Computed values

When TiI4 adsorbed on the Al-terminated (110) face of Al3Ti after preadsorption of 3.6 CH3CH(CH2)CH3 species per nm² (A = 1.4 nm²) is calculated with RPBE//rev-vdW-DF2 (remark: the same calculation in rev-vdW-DF2 missed its lab check on clean surfaces; it may split as it lands), the Ead (negative = bound) is 0.47 eV. When adsorbed HBr on bare Au(111) (adsorbed as the whole molecule, 0.86 per square nanometre) is calculated with vdW-DF2 (remark: the same calculation in r2SCAN+rVV10 missed its lab check; the real surface's reconstruction is left out), the energy of adsorption, negative when adsorption is favorable is -0.21 eV. We ran RPBE//rev-vdW-DF2 on SiI3CH3 on the Si/Ti-terminated (0001) surface of Ti5Si3 (remark: the same calculation in rev-vdW-DF2 missed its lab check; the program warned about an electronic state; some starts fell apart, so it may be short-lived) and found that its Ead (negative = bound) is -0.36 eV and its energy of formation from CH4(g), SiH4(g), HI(g) and H2(g) is -1.95 eV. When CH3 adsorbed on Si-terminated tetragonal MoSi2(112) precovered with 8.1 Cl per nm² (1.24 nm² cell) is calculated with optB88-vdW//rev-vdW-DF2 (remark: the same calculation in rev-vdW-DF2 missed its lab check on clean surfaces; the surface itself rearranges; the layer rearranges into a higher form than its reference, and a lower one may exist; the layer has a lower arrangement that the search missed; may include a further rebuilding of the surface), the Ead (negative = bound) is -1.96 eV and the shift in adsorption energy vs. the clean surface (positive if weaker) is 0.86 eV. We ran r2SCAN+rVV10//rev-vdW-DF2 on Ir(hfac)(CO)2 adsorbed on Ir(111) precovered with 5.6 NH per nm² (1.61 nm² cell, hfac: hexafluoroacetylacetonate) (remark: the same calculation in rev-vdW-DF2 missed its lab check on clean surfaces; the layer rearranges into a lower form than its reference; the layer has a lower arrangement that the search missed; the search may have missed a lower arrangement of the layer) and found that its Ead (negative = bound) is -3.29 eV. When ClF3 on hydroxylated β-Ga2O3(010) with 5.8 μ1-OH and 5.8 bridging OH per nm² (adsorbed as the whole molecule, 0.73 per square nanometre) is calculated with RPBE-D3//r2SCAN+rVV10 (remark: not checked against measurements; partly dissociated, with a bond stretched by over 18%; at best metastable, as a reacted form is lower in r2SCAN+rVV10), the energy of adsorption, negative when adsorption is favorable is -0.94 eV. We ran r2SCAN+rVV10//rev-vdW-DF2 on Cl adatom on Ni-terminated δ-Ni2Si(100) (b < a < c setting) with 5.7 CO nm⁻² preadsorbed (A = 1.05 nm²) (remark: the same calculation in rev-vdW-DF2 missed its lab check on clean surfaces) and found that its Ead (negative = bound) is -3.38 eV and its shift in adsorption energy vs. the clean surface (positive if weaker) is 0.31 eV. When SiH2I2 adsorbed on Co/Si-terminated CoSi(100) precovered with 3.2 Me-amd per nm² (1.56 nm² cell, Me-amd: N,N'-dimethylacetamidinate) is calculated with RPBE//rev-vdW-DF2 (remark: the same calculation in rev-vdW-DF2 missed its lab check on clean surfaces; it may split as it lands; the layer has a lower arrangement that the search missed), the Ead (negative = bound) is 0.32 eV. When adsorbed C2H4 on clean MgO(100) (adsorbed as the whole molecule, 0.71 per square nanometre) is calculated with rev-vdW-DF2//r2SCAN+rVV10, the energy of adsorption, negative when adsorption is favorable is -0.23 eV. We ran RPBE//rev-vdW-DF2 on Al(CH3CH(CH2)CH3)2I adsorbed on Al/Cu-terminated η2-CuAl(001) (axes b < c < a) (remark: the same calculation in rev-vdW-DF2 missed its lab check) and found that its Ead (negative = bound) is -0.40 eV and its E_f (vs. Al(s), CH4(g), HI(g), H2(g)) is 4.94 eV. When NiCp2 adsorbed on Ru(0001), with a quarter layer of O in hcp hollows (2×2) (adsorbed as the whole molecule, 0.99 per square nanometre) is calculated with vdW-DF2 (remark: not checked against measurements; partly dissociated, with a bond stretched by over 18%), the energy of adsorption, negative when adsorption is favorable is -1.25 eV. We ran r2SCAN+rVV10 on W(NtBu)2(NMe2)2 adsorbed on hydroxylated wurtzite ZnO(0001), with 5.6 bridging OH per nm² (coverage 0.69 per nm², intact) (remark: not checked against measurements; the slab has an unscreened polarization field; a bond of the surface opens) and found that its energy of adsorption, negative when adsorption is favorable is -2.64 eV. When atomic N adsorbed on AlN(10-10), with one OH on each top Al and one H on each top N (coverage 1.08 per nm²) is calculated with HSE06-D3//r2SCAN+rVV10 (remark: not checked against measurements; the surface is metastable, as it has a lower form; a bond of the surface opens), the energy of adsorption, negative when adsorption is favorable is -1.77 eV and the E_ads (vs. ½ N2) is 3.14 eV. When acetic acid adsorbed on Ge(111), with one Cl on each top Ge atom (coverage 0.80 per nm², intact) is calculated with RPBE-D3//r2SCAN+rVV10 (remark: not checked against measurements), the energy of adsorption, negative when adsorption is favorable is -0.21 eV. We ran ωB97M-V//r2SCAN+rVV10 on SiMe3(NHSiMe3) adsorbed on hydroxylated monoclinic HfO2(-111), with 2.3 terminal OH, 2.3 bridging OH and 2.3 H2O per nm² (adsorbed as the whole molecule, 0.76 per square nanometre) (remark: not checked against measurements) and found that its energy of adsorption, negative when adsorption is favorable is -1.03 eV. When SiF2 adsorbed at the bare (100) face of cubic TaN, distorted (adsorbed as the whole molecule, 0.65 per square nanometre) is calculated with rev-vdW-DF2 (remark: the same calculation in r2SCAN+rVV10 missed its lab check; the thin slab distorts; the surface is metastable, as it has a lower form; a bond of the surface opens), the energy of adsorption, negative when adsorption is favorable is -3.88 eV.